According to DD-PBE0 on HSE06 geometries, a Cd(Ga) center in α-gallium nitride (charge 0, spin 1/2, about Cs symmetry, nucleus: Ga with 4 N at 1.94 to 1.95 Å, 1.95 Å from the atom with the most spin) (remark: the isotropic part lacks core polarization) has an A_iso(⁶⁹Ga) of -78.6 MHz and a b(⁶⁹Ga) (axial hf term, A∥ = a + 2b) of 1.67 MHz.
At the r²SCAN on HSE06 geometries level, the N(O)-Zn(Ga) associate in beta-gallium oxide (No. 12) (charge +3, spin 1/2, on the Ga site with 4 O at a mean 1.84 Å and the O site with 3 Ga at a mean 1.91 Å, about Cs symmetry, nucleus: Ga with 4 O at 1.78 to 1.97 Å, 2.64 Å from the atom with the most spin, mean of 2 alike) (remark: the isotropic part lacks core polarization; in a test radical the isotropic part was over 25% off the all-electron value) shows an A_iso(⁶⁹Ga) of 97.1 MHz and a b(⁶⁹Ga) (axial hf term, A∥ = a + 2b) of 6.31 MHz.
At the hybrid DFT (HSE06) level, a Cu(Ga) center in zinc-blende gallium phosphide (charge 0, spin 1, about C3v symmetry, nucleus: Ga with 4 P at 2.34 to 2.37 Å, 3.9 Å from the atom with the most spin, mean of 3 alike) (remark: sensitive to the k-mesh; rough, as it's sensitive to the k-mesh; the isotropic part lacks core polarization) shows an A_iso(⁶⁹Ga) of -19.5 MHz and a b(⁶⁹Ga) (axial hf term, A∥ = a + 2b) of -0.46 MHz.
At the r²SCAN on HSE06 geometries level, the C(As)-Ga(As) associate in zinc-blende gallium arsenide (No. 216) (charge 0, spin 1/2, about Cs symmetry, nucleus: Ga with 1 Ga at 2.38 Å and 3 As at 2.45 to 2.47 Å, 2.38 Å from the atom with the most spin) (remark: probably depends on the cell's size; rough, as it's sensitive to the k-mesh; the isotropic part lacks core polarization; in a test radical the isotropic part was over 25% off the all-electron value) shows an A_iso(⁶⁹Ga) of -50.6 MHz and a b(⁶⁹Ga) (axial hf term, A∥ = a + 2b) of -1.45 MHz.